Simulation summary

- LaCoAs (I4_1md): r2SCAN ρ 7.111 g cm⁻³, mean NN distance 2.649 Å, length of lattice vector a 4.168 Å, cell parameter along the c axis 14.66 Å, average of the 3 shortest interatomic distances from the Co site 2.426 Å
- PtAgZn6 (P-6m2): HSE06 heat of formation -0.25 eV/atom
- ScPdAg (Fmm2): PBEsol density of electronic states g(E) within roughly 0.4 eV on either side of the Fermi level 0.549 states/eV per atom
- Li2ZnThTe4 (P2/m): HSE06 computed energy gap 1.08 eV
- SiSn (P63mc), +2% biaxial strain in the (0001) plane: PBEsol lowest zone-center optical phonon frequency (negative if imaginary) 28.31 cm-1
- W5MoN6 (P3m1): HSE06 heat of formation 0.04 eV/atom
- Sr4TeSe3 (R-3m): optB86b-vdW (remark: doubtful: it includes the strain energy of another functional's geometry) heat of formation -2.05 eV/atom
- MgLaCuP2 (P3m1), -1.6% (11-20) biaxial strain: r2SCAN lowest zone-center optical phonon frequency (negative if imaginary) 92.22 cm-1, average high-frequency dielectric constant 12.11, long-wavelength index of refraction (isotropic average) 3.481